Simulation summary

[DFT-LDA] HgZn4S5 (I-4) (remark: doubtful: it includes the strain energy of another functional's geometry): E_form = -0.76 eV atom⁻¹
[HSE] GeAs₄STe₆ (P3̄m1): calculated electronic band gap = 0.49 eV
[RS-DDH] Sn₂TiPbO₆ (P4mm): calculated electronic band gap = 1.62 eV
[GGA-PBEsol] TiCo₃Ni₂ (Amm2): crystallographic density Dx = 8.611 g/cm3, nearest-neighbor distance averaged over all atoms = 2.441 Å, length of lattice vector a = 3.970 Å, lattice parameter b = 2.585 Å, c-axis lattice parameter = 12.85 Å, ⟨d⟩ from the Ti site to its 12 NNs = 2.517 Å
[rev-vdW-DF2] CFN (Imm2): calculated electronic band gap = 5.59 eV
[PET-OMat-S+D3(BJ) (machine-learned potential)] ordered In₀.₅Ga₀.₅Cl₃ (C2), on the lattice of InAlCl6: bulk modulus B = 19 GPa
[r²SCAN] MoCr₂C (Cmcm), -0.75% uniaxial strain along [100]: DOS within ~0.2 eV of EF = 0.703 states/eV per atom, total energy per atom referenced to zero strain = 0.745 meV/atom, σ (uniaxial, tension positive) = -2.817 GPa
[GGA-PBEsol] NiCu6Zn (P4/mmm), +1.5% biaxial strain in the (001) plane, other dimensions held: DOS within ~0.2 eV of EF = 0.363 states/eV per atom, total energy per atom referenced to zero strain = 4.789 meV/atom, average of the two in-plane principal stresses (tension taken as positive) = 4.771 GPa